crystal, space group, system, functional, remark, result
B2NP, -, sheet, DFT (r2SCAN), -, avg. NN distance rNN 1.566 angstrom; height difference Δz between the highest and lowest atoms 1.890 angstrom; unit-cell edge length a 4.894 angstrom; unit cell dimension b 5.135 angstrom; average P-site bond length (3 nearest neighbors) 1.886 angstrom
Lu4CO3, #65, "-4.5% (001) biaxial strain, out-of-plane dimension fixed", DFT (r2SCAN), -, avg. NN distance rNN 2.258 angstrom; shortest O nearest-neighbour distance 2.262 angstrom; maximum distance from O to its first-shell neighbors 2.343 angstrom
K2TaBr6, #225, "+1.5% (001) biaxial strain, out-of-plane dimension fixed", DFT (r2SCAN), -, avg. NN distance rNN 2.824 angstrom; shortest Ta nearest-neighbour distance 2.560 angstrom; maximum distance from Ta to its first-shell neighbors 2.567 angstrom
Cu3Bi, P63/mmc, on the lattice of Cu3Sn, DFT (r2SCAN), -, avg. NN distance rNN 2.536 angstrom; average Bi-site bond length (12 nearest neighbors) 2.770 angstrom
MgV2P2O10, C2/m, "+2% uniaxial strain along [010], other dimensions held", hybrid DFT (HSE06), -, avg. NN distance rNN 1.582 angstrom; shortest V nearest-neighbour distance 1.594 angstrom; maximum distance from V to its first-shell neighbors 1.594 angstrom
LaCuAuSn2, I-4m2, on the lattice of LaCuAuGe2, DFT (r2SCAN), -, avg. NN distance rNN 2.689 angstrom; average Sn-site bond length (5 nearest neighbors) 2.544 angstrom
Be2HgZn2Se5, #160, "uniaxial ε_[11-20] = +1.5%, ε⊥ = 0", DFT (r2SCAN), -, avg. NN distance rNN 2.358 angstrom; shortest Hg nearest-neighbour distance 2.610 angstrom; maximum distance from Hg to its first-shell neighbors 2.629 angstrom
niobium(II) oxide, #129, at the lattice parameters of VO, DFT (r2SCAN), -, avg. NN distance rNN 2.066 angstrom; average Nb-site bond length (6 nearest neighbors) 2.112 angstrom
In2Ga2PSb3, #156, at the lattice parameters of In2Ga2AsSb3, DFT (r2SCAN), -, avg. NN distance rNN 2.673 angstrom; average P-site bond length (4 nearest neighbors) 2.608 angstrom
HfNb2Mo, #71, at the lattice parameters of TiNb2Mo, DFT (r2SCAN), -, avg. NN distance rNN 2.720 angstrom; average Hf-site bond length (14 nearest neighbors) 3.000 angstrom
cinnabar-type mercury(II) selenide, -, -, r2SCAN+D3(BJ), doubtful: two programs disagree under rev-vdW-DF2, avg. NN distance rNN 2.527 angstrom; shortest Se nearest-neighbour distance 2.527 angstrom; maximum distance from Se to its first-shell neighbors 2.527 angstrom
V5C3P2, R-3m, on the lattice of Ti5C3P2, DFT (r2SCAN), -, avg. NN distance rNN 2.211 angstrom; average first-shell bond length around the V site 2.150 angstrom
Au3Cu3P2S8, #1, at the lattice parameters of Ag3Cu3P2S8, hybrid DFT (HSE06), -, avg. NN distance rNN 2.161 angstrom; average Au-site bond length (4 nearest neighbors) 2.630 angstrom
KCoAu3C6N6, #149, -, DFT (r2SCAN), -, avg. NN distance rNN 1.461 angstrom
TiSSe, -, "sheet, in-plane uniaxial ε = +4%, ⊥ shortest lattice translation, other dimensions kept constant", DFT-PBEsol, -, avg. NN distance rNN 2.450 angstrom; height difference Δz between the highest and lowest atoms 2.913 angstrom; shortest S nearest-neighbour distance 2.397 angstrom; maximum distance from S to its first-shell neighbors 2.410 angstrom
Mn2Ga3, P-3m1, "-3.6% biaxial strain in the (0001) plane, other dimensions held", DFT-PBEsol, -, avg. NN distance rNN 2.388 angstrom; shortest Ga nearest-neighbour distance 2.350 angstrom; maximum distance from Ga to its first-shell neighbors 2.946 angstrom